{"formula": "zinc-blende AlP", "sg": "F-43m", "case": "+3.6% uniaxial strain along [111]", "xc": "r2SCAN+D3(BJ)-ATM", "low-frequency dielectric constant": 10, "measured": "unstrained AlP (zincblende, F-43m): static permittivity 9.8 (298 K)"}